1. MoWS₂Se₂ (No. 187): GFN1-xTB (tight binding) elastic tensor component C13 11.92 GPa, elastic tensor component C33 78.15 GPa, elastic tensor component C44 9.30 GPa
2. CsRb3H2Br2 (I4/mmm): PBE elastic tensor component C13 4.13 GPa, elastic tensor component C33 24.95 GPa, elastic tensor component C44 4.49 GPa, νH 0.259, polycrystalline longitudinal elastic wave velocity vl 2.626 km s⁻¹, transverse acoustic velocity vT in polycrystalline form 1.498 km s⁻¹
3. Cd2AsH (P4/mmm): PBE elastic tensor component C13 42.27 GPa, elastic tensor component C33 86.28 GPa, elastic tensor component C44 15.52 GPa, νH 0.408
4. TaLi₂SbO₆ (No. 146): LDA elastic tensor component C13 103.7 GPa, elastic tensor component C33 299.6 GPa, elastic tensor component C44 128.5 GPa, νH 0.211, polycrystalline longitudinal elastic wave velocity vl 6.604 km s⁻¹, transverse acoustic velocity vT in polycrystalline form 3.998 km s⁻¹